Computed values

formula; system; functional; remark; result
tetragonal SrTiO3(001) with a SrO top layer, originally bare, after O-to-Cl substitution of 7.4 O per nm² at 2 Cl per replaced O; 1.21 nm² cell; r2SCAN+rVV10; a rebuilt layer, which a real surface needn't reach; "mean net atomic charge (Bader) before modification, surface Ti that gains 1 added Cl neighbors 2.32 e; final-state mean Bader charge of surface titanium bonded to 1 added Cl 2.28 e; initial mean bond distance to back-bonded O neighbors, intact bonds, for surface Ti that takes up 1 added Cl 1.958 Å; mean interatomic distance along intact Ti–O back bonds in the modified surface, for surface Ti binding 1 added Cl 1.946 Å"
Ge(100)-(2×1), with one H on each dimer atom, after replacing 0.8 H per nm² by F; 1.28 nm² cell; r2SCAN+rVV10; -; "mean net atomic charge (Bader) before modification, surface Ge that gains 1 added F neighbors 0.31 e; final-state mean Bader charge of surface germanium bonded to 1 added F 0.66 e; mean d(Ge–Ge) of intact back bonds, pre-modification, surface Ge receiving 1 added F 2.464 Å; post-modification average Ge–Ge back-bond distance (unbroken bonds) at surface Ge sites with 1 added F 2.468 Å"